Calculated properties

Task: estimate the HSE06 result for a neutral vacant Cu site (2-fold site) in Cu4In3AlO8 in No. 12 (32-atom cell, from the pure elements) (remark: doubtful: it includes the strain energy of another functional's geometry).
Answer: energy of formation 1.78 eV

Task: estimate the HSE06 result for a neutral vacant Ge site in Sn2GeTe4 in No. 2 (35-atom cell, from the pure elements) (remark: doubtful: it includes the strain energy of another functional's geometry).
Answer: energy of formation 0.27 eV

Q: What does PBEsol give for neutral antisite Al on the P sublattice (next to 1 Al and 3 In) in In2Al3P4Sb in No. 8 (30-atom cell, from the pure elements)?
A: The energy of formation is 3.02 eV.

Task: estimate the HSE06 result for a neutral vacant Fr site in Fr2CuF5 in No. 123 (32-atom cell, from the pure elements) (remark: doubtful: it includes the strain energy of another functional's geometry).
Answer: energy of formation 7.26 eV

Task: estimate the PET-OMat-S (machine-learned potential) result for neutral antisite Cr on the Zr sublattice in CrTiZrN3 in No. 107 (30-atom cell, from the pure elements).
Answer: energy of formation 2.59 eV

Q: What does PBEsol give for a neutral vacant Te site in ZnTe2V2O10 in No. 2 (30-atom cell, from the pure elements)?
A: The energy of formation is 5.75 eV.

Q: What does r2SCAN give for a neutral Mg-on-Pd antisite (site 1 of 3) in Ba2MgPd4In3 in P-4m2 (30-atom cell, from the pure elements)?
A: The energy of formation is 1.15 eV.

Task: estimate the r2SCAN result for neutral antisite As on the In sublattice (site 1 of 2) in InGa2N2As in No. 156 (48-atom cell, from the pure elements) (remark: doubtful).
Answer: energy of formation 2.95 eV

Task: estimate the HSE06 result for a neutral vacant Ti site (next to 3 C, 1 N and 2 O) in Ti8C4NO3 in No. 166 (32-atom cell, from the pure elements) (remark: doubtful: it includes the strain energy of another functional's geometry).
Answer: energy of formation 4.17 eV

Task: estimate the r²SCAN+SOC result for a neutral Au vacancy in CaAu2Si2 in I4/mmm (25-atom cell, from the pure elements).
Answer: energy of formation 0.90 eV

Task: estimate the MACE-MPA-0+D3(BJ) (machine-learned potential) result for neutral antisite Zr on the Ti sublattice (site 2 of 2) in ZrTi2Sn2S10 in No. 156 (45-atom cell, from the pure elements).
Answer: energy of formation -0.97 eV

Q: What does PET-OMat-S (machine-learned potential) give for neutral antisite Ta on the Nb sublattice (site 3 of 4) in ordered Ta0.125Nb0.875P in No. 35 (32-atom cell, from the pure elements)?
A: The energy of formation is 0.12 eV.